DFT results

r2SCAN meta-GGA gives half-Heusler titanium cobalt antimonide a frequency of the lowest Γ-point optical mode (negative values denote imaginary frequencies) of 237.0 1/cm, a mean electronic dielectric constant ε<sub>∞</sub> of 18.44, an isotropically averaged refractive index n(λ → ∞) of 4.294 and a refractive index difference n<sub>e</sub> − n<sub>o</sub> of 0.000.
r2SCAN meta-GGA predicts that In<sub>3</sub>Ag<sub>5</sub>S<sub>4</sub> [Cm] (at 1 gigapascals) has a calculated minimum direct band gap of 0.299 eV.
DFT (PBE) gives trigonal AlGa2InO6 [P-3m1, no. 164] ((0001) biaxial strain, ε = -1%) a calculated energy band gap of 2.3 eV.
DFT-LDA predicts that CsCl-type ruthenium monoaluminide (at 6 gigapascals) has a density of electronic states g(E) within roughly 0.2 eV on either side of the Fermi level of 0.741 states/eV per atom and an average electron speed at the Fermi level of 5.888 10⁵ m/s.